tetragonal Ni4Pt5Fe4(101) surface in I4/m, No. 87, t_film = 10.3 Å by GGA-PBEsol → mean density of states in a window of roughly ±0.2 eV centred on EF 1.047 states/eV per atom, spin polarization near the Fermi level -60.48 %, maximum atom-resolved spin moment 3.106 μB
orthorhombic Pd2SrSb(001) surface in Pnma, No. 62, t_film = 9.5 Å by LDA → mean density of states in a window of roughly ±0.2 eV centred on EF 0.460 states/eV per atom
monoclinic W2NbS5Te in Cm, No. 8, freestanding sheet, number of layers: 2 by LDA → mean density of states in a window of roughly ±0.2 eV centred on EF 0.372 states/eV per atom
tetragonal Mn2YB2(100) surface in I4/mmm, No. 139, t_film = 3.4 Å by HSE → mean density of states in a window of roughly ±0.2 eV centred on EF 0.400 states/eV per atom, spin polarization near the Fermi level 27.53 %, maximum atom-resolved spin moment 3.731 μB
tetragonal Ga3Ni2Mn(110) surface in P4/mmm, No. 123, t_film = 5.8 Å by GGA-PBEsol → mean density of states in a window of roughly ±0.2 eV centred on EF 0.594 states/eV per atom, maximum atom-resolved spin moment 3.388 μB
orthorhombic Sn2Al2Sr3 in Immm, No. 71 by GGA-PBEsol → mean density of states in a window of roughly ±0.2 eV centred on EF 0.316 states/eV per atom
rhombohedral WTa2ZrC4(11-20) surface in R3m, No. 160, t_film = 4.7 Å by optB88-vdW → mean density of states in a window of roughly ±0.2 eV centred on EF 0.541 states/eV per atom
orthorhombic Zn8Pt2Mn(010) surface in Immm, No. 71, t_film = 10.5 Å by HISS (remark: not the ground state) → mean density of states in a window of roughly ±0.2 eV centred on EF 0.244 states/eV per atom, maximum atom-resolved spin moment 4.460 μB
CoPtNi3 in I4mm, (110) surface, 7.3 Å film by HSE → mean density of states in a window of roughly ±0.2 eV centred on EF 0.284 states/eV per atom, spin polarization near the Fermi level 1.42 %, maximum atom-resolved spin moment 2.117 μB
trigonal U2SbN2(11-20) surface in P-3m1, No. 164, t_film = 5.7 Å by GGA-PBEsol → mean density of states in a window of roughly ±0.2 eV centred on EF 1.938 states/eV per atom, spin polarization near the Fermi level 85.41 %, maximum atom-resolved spin moment 1.126 μB
Pt4YGe, (001) slab, ~14 Å thick, indexed on the ordered crystal's axes, outermost Y replaced by La by HISS → mean density of states in a window of roughly ±0.2 eV centred on EF 0.259 states/eV per atom
tetragonal Mn5Nb4Ta(101) surface in P4/mmm, No. 123, t_film = 8.9 Å by WC → mean density of states in a window of roughly ±0.2 eV centred on EF 0.893 states/eV per atom
tetragonal VTiN in P4/nmm, No. 129 by r²SCAN → mean density of states in a window of roughly ±0.2 eV centred on EF 0.452 states/eV per atom
monoclinic VZr2Te6 in C2/m, No. 12, freestanding sheet, number of layers: 2 by HSE06+D3(BJ) → mean density of states in a window of roughly ±0.2 eV centred on EF 0.181 states/eV per atom, spin polarization near the Fermi level 10.85 %, maximum atom-resolved spin moment 2.038 μB
cubic SnRuMnTi(110) surface in F-43m, No. 216, t_film = 4.3 Å by MVS (remark: doubtful) → mean density of states in a window of roughly ±0.2 eV centred on EF 0.540 states/eV per atom, spin polarization near the Fermi level 0.54 %, maximum atom-resolved spin moment 3.644 μB
tetragonal Os2GdSi2 in I4/mmm, No. 139 by PBEsol+SOC → mean density of states in a window of roughly ±0.2 eV centred on EF 0.634 states/eV per atom, maximum atom-resolved spin moment 6.756 μB, largest magnitude of the atomic orbital moment μL 0.028 μB
tetragonal VTiC(110) surface in I41md, No. 109, t_film = 8.5 Å by mBEEF → mean density of states in a window of roughly ±0.2 eV centred on EF 0.743 states/eV per atom
orthorhombic Sn2Zn2La3(100) surface in Immm, No. 71, t_film = 8.9 Å by HSE → mean density of states in a window of roughly ±0.2 eV centred on EF 0.803 states/eV per atom
NiAuSnSb in P3m1, (11-20) surface, 8.2 Å film by HSE → mean density of states in a window of roughly ±0.2 eV centred on EF 0.438 states/eV per atom
monoclinic InPd(100) surface in C2/m, No. 12, t_film = 6.6 Å by HISS (remark: doubtful) → mean density of states in a window of roughly ±0.2 eV centred on EF 0.268 states/eV per atom
V7Co6 in R-3m, (10-11) surface, 8.0 Å film by GGA-PBEsol → mean density of states in a window of roughly ±0.2 eV centred on EF 1.509 states/eV per atom
trigonal BiCs2F6(10-10) surface in P-3m1, No. 164, t_film = 5.6 Å by GGA-PBEsol (remark: doubtful: the average over energy may be far from the value at the Fermi level itself, and can even change the other way) → mean density of states in a window of roughly ±0.2 eV centred on EF 0.562 states/eV per atom
cubic CuPdIrTi(110) surface in F-43m, No. 216, t_film = 6.4 Å by rev-vdW-DF2 → mean density of states in a window of roughly ±0.2 eV centred on EF 0.545 states/eV per atom
tetragonal Zn2NiSc3(110) surface in P4/mmm, No. 123, t_film = 9.1 Å by HISS → mean density of states in a window of roughly ±0.2 eV centred on EF 0.589 states/eV per atom
hexagonal Bi2PtSr6 in P-62m, No. 189 by HSE → mean density of states in a window of roughly ±0.2 eV centred on EF 0.573 states/eV per atom
tetragonal FeHf4Si(101) surface in P4/mcc, No. 124, t_film = 8.2 Å by LDA → mean density of states in a window of roughly ±0.2 eV centred on EF 1.120 states/eV per atom
tetragonal FeTi2 in I4/mmm, No. 139 by LDA → mean density of states in a window of roughly ±0.2 eV centred on EF 1.201 states/eV per atom, mean Fermi speed 2.402 10⁵ m/s
tetragonal Cu2Au3(110) surface in I4/mmm, No. 139, t_film = 4.0 Å by WC (remark: doubtful) → mean density of states in a window of roughly ±0.2 eV centred on EF 0.332 states/eV per atom
rhombohedral CoRu5(10-10) surface in R32, No. 155, t_film = 6.6 Å by GGA-PBEsol (remark: doubtful) → mean density of states in a window of roughly ±0.2 eV centred on EF 1.433 states/eV per atom, spin polarization near the Fermi level -6.67 %, maximum atom-resolved spin moment 1.492 μB
monoclinic RuSc2GeSi(010) surface in C2/m, No. 12, t_film = 8.1 Å by r²SCAN → mean density of states in a window of roughly ±0.2 eV centred on EF 0.826 states/eV per atom
IrAl3 in P63/mmc, (0001) surface, 15.5 Å film by rMS-RPBEl → mean density of states in a window of roughly ±0.2 eV centred on EF 0.482 states/eV per atom
Hf2Pt3Pd in P4mm by r²SCAN → mean density of states in a window of roughly ±0.2 eV centred on EF 0.520 states/eV per atom